DFT results

Within DFT (r2SCAN), the (011) surface plane of WO3 (tungsten oxide) (P212121) is found to have a surface energy σ of 0.46 J/m2. Within r²SCAN+rVV10, the (1-10) surface plane of Cs3(P2O2F10)(PF6) (P-1) is found to have a surface energy σ of 0.17 J/m2. The (001) surface plane of Hf3ZrNb2Al2 intermetallic (Pm) was studied in DFT (r2SCAN), where its surface energy σ equals 1.94 J/m2. Within r²SCAN+rVV10, the (013) surface of RbKPt (Pnma) is found to have a surface energy σ of 0.40 J/m2. Within DFT (r2SCAN), the (10-12) surface plane of RbBaSb (rubidium barium antimonide) (P63/mmc) is found to have a surface energy σ of 0.41 J/m2. Within DFT (r2SCAN), Ge2As2S7 (100) (Fdd2) is found to have a surface energy σ of 0.34 J/m2. Within r²SCAN+rVV10, the (01-11) surface plane of HgBi2 intermetallic (P-3m1) is found to have a surface energy σ of 0.41 J/m2. The (1-10) surface of SbNOF6 (P1) was studied in r²SCAN+rVV10, where its surface energy σ equals 0.22 J/m2. The (10-11) surface plane of MoO3 (molybdenum oxide) (R3) was studied in DFT (r2SCAN), where its surface energy σ equals 0.43 J/m2. The (012) surface of NaScTi7O16 (Pmm2) was studied in DFT (r2SCAN) (remark: may be polar), where its surface energy σ equals 0.47 J/m2. Within DFT (r2SCAN), LaThSc2Bi2Sb2 (01-18) (R-3m) is found to have a surface energy σ of 0.55 J/m2. Within DFT (r2SCAN), TlPbZrTaO6 (01-12) (R3m) is found to have a surface energy σ of 0.80 J/m2. The (210) surface plane of ThAu2Sn intermetallic (Fm-3m) was studied in DFT (r2SCAN), where its surface energy σ equals 0.98 J/m2. The (101) surface plane of Sr2NbO4 (strontium niobium oxide) (I4/mmm) was studied in r²SCAN+rVV10, where its surface energy σ equals 1.04 J/m2. The (11-20) surface of ScMo3O7(OH) (P63mc) was studied in r²SCAN+U, where its surface energy σ equals 1.44 J/m2. Within DFT (r2SCAN), the (201) surface plane of NaLiTlBi intermetallic (P4/nmm) (remark: perhaps lowered by a distortion) is found to have a surface energy σ of 0.36 J/m2. α-NbO2 (100) was studied in r²SCAN+rVV10, where its surface energy σ equals 1.26 J/m2. The (0001) surface plane of Na2BaW2O8 (sodium barium tungsten oxide) (R-3) was studied in DFT (r2SCAN), where its surface energy σ equals 0.37 J/m2. The (201) surface plane of TmYO2(O2) (Cm) was studied in DFT (r2SCAN), where its surface energy σ equals 1.13 J/m2. Within DFT (r2SCAN), the (110) surface of ZnGa2SnAs4 (I-42m) is found to have a surface energy σ of 0.69 J/m2. Within DFT (r2SCAN), NaCa3Gd4Ti3Ta4NbO28 (010) (P1) is found to have a surface energy σ of 1.33 J/m2. Within DFT (r2SCAN), the (001) surface of BaFe2Sb2 (I4/mmm) is found to have a surface energy σ of 0.54 J/m2. The (20-23) surface plane of TaWAs2 (tantalum tungsten arsenide) (P-6m2) was studied in r²SCAN+rVV10, where its surface energy σ equals 1.98 J/m2. The (100) surface of InAl4Bi2Sb3 (I-4m2) was studied in r²SCAN+rVV10, where its surface energy σ equals 0.63 J/m2. Na2Sn2Br3Cl3 (10-14) (R3) was studied in r²SCAN+rVV10, where its surface energy σ equals 0.21 J/m2. Within r²SCAN+rVV10, the (10-10) surface plane of Li5Sr3Si4 (lithium strontium silicide) (P-6) is found to have a surface energy σ of 0.28 J/m2. Within r²SCAN+rVV10, the (010) surface of Pb3SnGe4Te8 (Cm) is found to have a surface energy σ of 0.44 J/m2. The (021) surface plane of RbKCdSn intermetallic (Pmmn) was studied in DFT (r2SCAN) (remark: perhaps lowered by a distortion), where its surface energy σ equals 0.34 J/m2. Within DFT (r2SCAN), the (11-20) surface plane of LuCu2ScS4 (lutetium copper scandium sulfide) (P3m1) is found to have a surface energy σ of 0.75 J/m2. The (211) surface plane of TaVRe2 intermetallic (Fm-3m) was studied in DFT (r2SCAN), where its surface energy σ equals 3.62 J/m2. The (101) surface plane of SrOs3RhB4 (strontium osmium rhodium boride) (Pc) was studied in DFT (r2SCAN), where its surface energy σ equals 1.94 J/m2. Within r²SCAN+rVV10, Zn2NI (100) (Pbca) is found to have a surface energy σ of 0.71 J/m2.